Calculated properties

## PtSb2 (space group P-3m1)
PBE results
density: 9.916 g/cm³
mean distance to the nearest neighbour: 2.704 Å
mean distance from the Sb site to its 3 nearest neighbours: 2.704 Å
measured: PtSb2 (geversite, pyrite type, Pa-3): density = 10.91 g/cm³

## Au2As (space group Fd-3m)
PBEsol results
density: 13.78 g/cm³
mean distance to the nearest neighbour: 2.869 Å
lattice constant a: 7.674 Å
mean distance from the As site to its 16 nearest neighbours: 3.217 Å

## GeTe (space group Pnma)
rVV10 results
density: 5.703 g/cm³
mean distance to the nearest neighbour: 2.893 Å
lattice constant a: 12.32 Å
lattice constant b: 4.281 Å
lattice constant c: 4.420 Å
mean distance from the Te site to its 3 nearest neighbours: 2.900 Å
measured: GeTe (R3m): density = 6.14 g/cm³

## Ca4CI4 (space group I4/mmm)
r2SCAN results
density: 4.205 g/cm³
mean distance to the nearest neighbour: 2.946 Å
lattice constant a: 5.422 Å
lattice constant c: 18.26 Å
mean distance from the I site to its first shell of neighbours: 3.536 Å

## ordered In0.75Al0.25P (space group I212121)
PBEsol results
density: 4.292 g/cm³
mean distance to the nearest neighbour: 2.458 Å
lattice constant a: 5.766 Å
lattice constant b: 5.769 Å
lattice constant c: 23.04 Å

## ordered Cd0.5Zn0.5Se (space group R3m)
PBE results
density: 5.247 g/cm³
mean distance to the nearest neighbour: 2.533 Å
lattice constant a: 4.208 Å
lattice constant c: 20.79 Å
mean distance from the Se site to its 4 nearest neighbours: 2.587 Å

## ordered In0.5Ga0.5Bi (space group P-4m2)
PBEsol results
density: 7.195 g/cm³
mean distance to the nearest neighbour: 2.797 Å
lattice constant a: 4.611 Å
lattice constant c: 6.539 Å
mean distance from the Bi site to its 4 nearest neighbours: 2.828 Å

## TaSi (space group Fm-3m)
r2SCAN results
density: 10.25 g/cm³
mean distance to the nearest neighbour: 2.568 Å
lattice constant a: 5.136 Å
mean distance from the Si site to its 6 nearest neighbours: 2.568 Å

## vacancy-ordered double perovskite Rb2SnCl6, uniaxially strained by +1.5% along [110]
PBEsol results
density: 3.212 g/cm³
mean distance to the nearest neighbour: 2.695 Å
shortest distance from Cl to its first shell of neighbours: 2.443 Å
longest distance from Cl to its first shell of neighbours: 2.448 Å
mean transverse strain: -0.379 %

## TaNbSb2O10 (space group Pm)
r2SCAN results
density: 5.876 g/cm³
mean distance to the nearest neighbour: 1.915 Å
lattice constant a: 3.856 Å
lattice constant b: 3.819 Å
lattice constant c: 13.01 Å
β of the conventional cell: 92.01 °

## NbTi3Si2Ge2 (space group Pmm2)
r2SCAN results
density: 5.780 g/cm³
mean distance to the nearest neighbour: 2.688 Å
lattice constant a: 2.938 Å
lattice constant b: 8.431 Å
lattice constant c: 5.080 Å
mean distance from the Nb site to its 12 nearest neighbours: 2.829 Å

## Al4Te2SeS (space group P3m1)
PBE+D3(BJ) results
density: 3.704 g/cm³
mean distance to the nearest neighbour: 2.517 Å
lattice constant a: 3.860 Å
lattice constant c: 16.47 Å
mean distance from the Al site to its 4 nearest neighbours: 2.540 Å

## NaCl-type ZnS
PBEsol results
density: 5.108 g/cm³
mean distance to the nearest neighbour: 2.511 Å
lattice constant a: 5.023 Å
mean distance from the S site to its 6 nearest neighbours: 2.511 Å
measured: ZnS (α, P63mc): density = 4.087 g/cm³

## Al2B2N3P (space group Pmm2)
rev-vdW-DF2 results
density: 2.638 g/cm³
mean distance to the nearest neighbour: 1.613 Å
lattice constant a: 2.780 Å
lattice constant b: 5.962 Å
lattice constant c: 5.642 Å
mean distance from the Al site to its first shell of neighbours: 1.793 Å

## beta-Cu2P2O7 (space group C2/m)
PBE results
density: 3.855 g/cm³
mean distance to the nearest neighbour: 1.621 Å
lattice constant a: 7.178 Å
lattice constant b: 8.266 Å
lattice constant c: 4.688 Å
β of the conventional cell: 111.2 °
measured: Cu2P2O7 (C2/c): density = 4.15 g/cm³

## Al2Sn (space group I4/mmm)
PBE results
density: 4.600 g/cm³
mean distance to the nearest neighbour: 2.916 Å
lattice constant a: 3.072 Å
lattice constant c: 13.21 Å
mean distance from the Sn site to its 12 nearest neighbours: 3.177 Å